| Compound | Space group | System | Functional | Remark | Result |
|---|---|---|---|---|---|
| amorphous SiOCN with 11% H (modelled as Si40O40N18C10H14) | - | one CO molecule, at one cell's lowest site, centred 3.03 Å from the nearest atom of the undisturbed glass, closest contact O to H 2.67 Å | PBE0-D3(BJ) on r²SCAN+rVV10 geometries | not checked against measurements; the glass is a bond-switching model; for the intact gas, which may also react with the glass | dissolution energy (referenced to the free gas, negative if favorable) -0.38 eV |
| amorphous silicon oxycarbide with 9% C and no H (modelled as Si42C10O64) | - | one NH3 molecule, at one cell's lowest site, centred 2.19 Å from the nearest atom of the undisturbed glass, closest contact N to Si 1.98 Å | PBE0-D3(BJ) on r²SCAN+rVV10 geometries | not checked against measurements; the glass is a bond-switching model; for the intact gas, which may also react with the glass | dissolution energy (referenced to the free gas, negative if favorable) -0.88 eV |
| ScAl₃ | Pm3̄m | one Ar atom captured by the Sc monovacancy, Ar coordinated by 12 Al, vacancy formation energy included, Ar referenced to Ar gas and removed Sc to elemental Sc | r2SCAN | not checked against measurements | energy of solution ΔE_sol (ZPE not included) 6.53 eV; ZPE-corrected solution energy 6.57 eV |
| Pd | Fm3̄m | one sulfur atom captured by a single vacancy, S coordination: 8 Pd, incl. E_f(vacancy), S source: H₂S, H₂ released | RPBE on rescaled r²SCAN geometries | not checked against measurements; run without spin, though r2SCAN would give the crystal moments | energy of solution ΔE_sol (ZPE not included) 0.51 eV; ΔE_sol (with r2SCAN ZPE correction) 0.41 eV |
| Si₄O₅N₂ with an amorphous structure | - | one CO2 molecule, at the minimum-energy site of one simulation cell, centre 2.7 Å from the closest atom of the guest-free glass, closest contact C···O = 2.74 Å | rev-vdW-DF2 on r²SCAN+rVV10 geometries | not checked against measurements; a learned potential made the glass; for the intact gas, which may also react with the glass | dissolution energy (referenced to the free gas, negative if favorable) -0.27 eV |
| fluorosilicate glass (SiOF) with 7% F (modelled as Si36F8O68) | - | one H2 molecule, at one cell's lowest site, centred 2.97 Å from the nearest atom of the undisturbed glass, closest contact H to F 2.82 Å | rev-vdW-DF2 on r²SCAN+rVV10 geometries | not checked against measurements; the glass is a bond-switching model | dissolution energy (referenced to the free gas, negative if favorable) -0.15 eV |
| normal-density amorphous SiO₂ generated by bond switching | - | one CO2 molecule, at the minimum-energy site of one simulation cell, centre 2.97 Å from the closest atom of the guest-free glass, closest contact C···O = 2.98 Å | rev-vdW-DF2 on r²SCAN+rVV10 geometries | not checked against measurements; the glass is a bond-switching model | dissolution energy (referenced to the free gas, negative if favorable) -0.43 eV |
| Al₂Cu | I4/mcm | P interstitial (Pᵢ), lowest-energy site, P referenced to PH₃ with H₂ as by-product | RPBE on rescaled r²SCAN geometries | not checked against measurements | energy of solution ΔE_sol (ZPE not included) 0.98 eV; ΔE_sol (with r2SCAN ZPE correction) 0.81 eV |
| V interstitial in a-Ti₄₂C₁₇N₄₁ | - | initial guess: largest voids, structure relaxed, mean across sites | PBEsol on r²SCAN geometries | not checked against measurements; a learned potential made the glass | formation energy in the V-rich limit (bulk V reference) -1.11 eV |
| amorphous Al2SiO5 | - | one H2O molecule, at one cell's lowest site, centred 2.09 Å from the nearest atom of the undisturbed glass, closest contact H to O 1.47 Å | r²SCAN+rVV10 | not checked against measurements; a learned potential made the glass; bonds of the glass change; for the intact gas, which may also react with the glass | dissolution energy (referenced to the free gas, negative if favorable) -1.04 eV; zero-point energy correction to the solution energy 0.13 eV |
| Mo interstitial in a-Al₂O₃ | - | in charge state +3, E_F = (E_VBM + E_CBM)/2, averaged over the most favourable site per cell | r2SCAN | not checked against measurements; a learned potential made the glass; the glass settled further in some cells | formation energy in the Mo-rich limit (bulk Mo reference) 2.28 eV; solution energy relative to a free Mo atom -3.34 eV |
| an extra Mg atom in amorphous Al2SiO5 | - | charge +2, Fermi level at mid-gap, mean over cells' lowest sites | r²SCAN+rVV10 on r²SCAN geometries | not checked against measurements; a learned potential made the glass | formation energy in the Mg-rich limit (bulk Mg reference) -2.39 eV; solution energy relative to a free Mg atom -4.21 eV |
| Si₂₈B₆P₄O₇₅ glass (a borophosphosilicate with Si, B and P in the atomic proportions 14:3:2) | - | one H2O molecule, at the minimum-energy site of one simulation cell, centre 2.32 Å from the closest atom of the guest-free glass, closest contact H···O = 1.54 Å | r²SCAN+rVV10 | not checked against measurements; the glass is a bond-switching model | dissolution energy (referenced to the free gas, negative if favorable) -0.98 eV; zero-point energy correction to the solution energy 0.14 eV |
| CoSi2 | Fm-3m | Ta on Si's site | r2SCAN | not checked against measurements | defect formation energy of dissolved Ta, chemical potentials fixed by bulk Ta and bulk Si 0.58 eV |
| Ir | Fm3̄m | P interstitial (Pᵢ), lowest-energy site, P coordinated by 6 Ir, P from PH₃ with H₂ released | PBEsol on rescaled r²SCAN geometries | not checked against measurements; the small cell strains the interstitial, raising its energy | energy of solution ΔE_sol (ZPE not included) 3.43 eV; ΔE_sol (with r2SCAN ZPE correction) 3.29 eV |
| Ni | Fm-3m | F trapped at a vacancy, ferromagnetic, F next to 9 Ni, including the vacancy's formation, F taken from F2 gas | RPBE | not checked against measurements | energy of solution ΔE_sol (ZPE not included) 0.60 eV; ZPE-corrected solution energy 0.60 eV |
| Mo₂C | Pbcn | W interstitial (Wᵢ) | RPBE on r²SCAN geometries | not checked against measurements; it pushes an atom of Mo off its site | W defect formation energy (reference: elemental bulk W) 5.93 eV |
| extra La atom in amorphous SiO₂ with one OH group per six Si | - | in charge state +1, E_F = (E_VBM + E_CBM)/2, averaged over the most favourable site per cell | DD-PBE0 on r²SCAN geometries | not checked against measurements; the glass is a bond-switching model | solution energy relative to a free La atom -8.30 eV |
| Ta₂C | P3̄m1 | Cu interstitial (Cuᵢ) | RPBE on r²SCAN geometries | not checked against measurements | Cu defect formation energy (reference: elemental bulk Cu) 4.19 eV |
| WC | P6̄m2 | Na interstitial (Naᵢ) | RPBE on r²SCAN geometries | not checked against measurements | Na defect formation energy (reference: elemental bulk Na) 11.70 eV |
| OsAl | Pm-3m | H trapped at a vacancy of Al, H next to 1 Os and 3 Al, one Os atom moved from its own site to a site of Al, including the vacancy's formation, H taken from H2 gas, removed Al referred to the pure element | RPBE on rescaled r²SCAN geometries | not checked against measurements | energy of solution ΔE_sol (ZPE not included) 2.72 eV; ΔE_sol (with r2SCAN ZPE correction) 2.80 eV |
| Rh interstitial in a-Al₂O₃ | - | in charge state +2, E_F = (E_VBM + E_CBM)/2, averaged over the most favourable site per cell | DD-PBE0 on r²SCAN geometries | not checked against measurements; a learned potential made the glass | solution energy relative to a free Rh atom -1.94 eV |
| an extra Al atom in amorphous SiOCN with 11% H | - | charge +1, Fermi level at mid-gap, mean over cells' lowest sites | r2SCAN | not checked against measurements; the glass is a bond-switching model | formation energy in the Al-rich limit (bulk Al reference) 0.51 eV; solution energy relative to a free Al atom -3.08 eV |
| Ta₂O₅ with an amorphous structure | - | one N2 molecule, at the minimum-energy site of one simulation cell, centre 2.55 Å from the closest atom of the guest-free glass, closest contact N···Ta = 2.50 Å | r²SCAN+rVV10 | not checked against measurements; a learned potential made the glass | dissolution energy (referenced to the free gas, negative if favorable) 0.10 eV; zero-point energy correction to the solution energy 0.07 eV |